Compound, Case, Method, Remark, Result
InGaZnO4 (R3m) with W on 11.1% of the Zn sites (1.4×10²¹ cm⁻³), "crystal with Ga and Zn in separate layers, periodic array of neutral dopants, at the undoped r2SCAN lattice, site symmetry m, no spin-orbit coupling", TASK on r2SCAN geometries, the same calculation in HSE06 missed its lab check, "optical effective mass for E ∥ c (pure host, rigid bands, equal electron count) 1.08 m_e; m*_opt ⊥ c (undoped host, rigid bands, same n) 0.531 m_e"
"SnO2 (tetragonal, P42/mnm) with 3.12% Sb occupancy of the Sn site (8.6×10²⁰ cm⁻³)", "periodic neutral impurities, r2SCAN lattice of the undoped host, spin-orbit coupling neglected", LAK on r2SCAN geometries, the same calculation in HSE06 missed its lab check, "optical effective mass for E ∥ c (pure host, rigid bands, equal electron count) 0.335 m_e; m*_opt ⊥ c (undoped host, rigid bands, same n) 0.409 m_e"
4H-SiC (P63mc) doped with arsenic to 1.0×10²¹ cm⁻³ (2.08% of the silicon sites), "periodically repeated neutral dopants, k site coordinated by 4 C, r2SCAN lattice constants of the pristine host, site symmetry 3m, no SOC", LAK on r2SCAN geometries, "the same calculation in HSE06 missed its lab check; another form is close in energy, and other methods may prefer it", "optical effective mass for E ∥ c (pure host, rigid bands, equal electron count) 0.625 m_e; m*_opt ⊥ c (undoped host, rigid bands, same n) 0.387 m_e"
P-4m2 Si3Ge with 0.694% of the Si atoms replaced by P (2.5×10²⁰ cm⁻³), "ordered alloy, periodic array of neutral dopants, site beside 4 Si, at the undoped r2SCAN lattice, site symmetry -42m, no spin-orbit coupling", DFT (r2SCAN), "the same calculation in HSE06 missed its lab check; another form is close in energy, and other methods may prefer it", "optical effective mass for E ∥ c (pure host, rigid bands, equal electron count) 0.328 m_e; m*_opt ⊥ c (undoped host, rigid bands, same n) 0.521 m_e"
Nb-doped 2H-WS2 (P63/mmc) with 2% of W sites substituted (3.7×10²⁰ cm⁻³), "layered bulk, periodic dopants (q = 0), undoped r2SCAN+rVV10 cell, w/o SOC", TASK on r2SCAN+rVV10 geometries, the same calculation in HSE06 missed its lab check, Drude optical mass parallel to c for the rigid valence bands of the undoped host with the same number of holes 0.768 m_e; hole optical effective mass perpendicular to c from the rigid bands of the pristine host at equal carrier density 0.651 m_e
"ZnO (hexagonal, P63mc) with 2.78% Si occupancy on the Zn site (1.2×10²¹ cm⁻³)", "periodic neutral impurities, r2SCAN lattice of the undoped host, spin-orbit coupling neglected", HSE06 on r2SCAN geometries, this method missed its lab check, "optical effective mass for E ∥ c (pure host, rigid bands, equal electron count) 0.520 m_e; m*_opt ⊥ c (undoped host, rigid bands, same n) 0.540 m_e"
Si3Ge (P-4m2) with Sb on 2.08% of the Ge sites (2.5×10²⁰ cm⁻³), "ordered alloy, periodic array of neutral dopants, at the undoped r2SCAN lattice, no spin-orbit coupling", LAK on r2SCAN geometries, the same calculation in HSE06 missed its lab check, "optical effective mass for E ∥ c (pure host, rigid bands, equal electron count) 0.359 m_e; m*_opt ⊥ c (undoped host, rigid bands, same n) 0.515 m_e"
ZnO (P63mc) with Al on 2.08% of the Zn sites (8.8×10²⁰ cm⁻³), "periodic array of neutral dopants, at the undoped r2SCAN lattice, no spin-orbit coupling", TASK on r2SCAN geometries, the same calculation in HSE06 missed its lab check, "optical effective mass for E ∥ c (pure host, rigid bands, equal electron count) 0.420 m_e; m*_opt ⊥ c (undoped host, rigid bands, same n) 0.439 m_e"
SnO2 (P42/mnm) with Mo on 3.12% of the Sn sites (8.6×10²⁰ cm⁻³), "periodic array of neutral dopants, at the undoped r2SCAN lattice, no spin-orbit coupling", DFT (r2SCAN), "the same calculation in HSE06 missed its lab check; dopant states pin the Fermi level, so the carrier count is an estimate", "optical effective mass for E ∥ c (pure host, rigid bands, equal electron count) 0.229 m_e; m*_opt ⊥ c (undoped host, rigid bands, same n) 0.277 m_e"
"GaN (hexagonal, P63mc) with 2.78% Ge occupancy on the Ga site (1.2×10²¹ cm⁻³)", "periodic neutral impurities, r2SCAN lattice of the undoped host, spin-orbit coupling neglected", HSE06 on r2SCAN geometries, this method missed its lab check, "optical effective mass for E ∥ c (pure host, rigid bands, equal electron count) 0.413 m_e; m*_opt ⊥ c (undoped host, rigid bands, same n) 0.465 m_e"
hexagonal ZnO (P63mc) in which F substitutes for 2.08% of the O (dopant concentration 8.8×10²⁰ cm⁻³), "periodic neutral impurities, r2SCAN lattice of the undoped host, spin-orbit coupling neglected", TASK on r2SCAN geometries, the same calculation in HSE06 missed its lab check, "optical effective mass for E ∥ c (pure host, rigid bands, equal electron count) 0.420 m_e; m*_opt ⊥ c (undoped host, rigid bands, same n) 0.439 m_e"
"Al-doped 4H-SiC (P6₃mc, 1.56% of Si sites substituted, 7.6×10²⁰ cm⁻³)", "neutral dopant in a periodic supercell, hexagonal site with 4 C neighbors, undoped r2SCAN lattice parameters, 3m site symmetry, without SOC", DFT (r2SCAN), "the same calculation in HSE06 missed its lab check; another form is close in energy, and other methods may prefer it", Drude optical mass parallel to c for the rigid valence bands of the undoped host with the same number of holes 1.07 m_e; hole optical effective mass perpendicular to c from the rigid bands of the pristine host at equal carrier density 1.12 m_e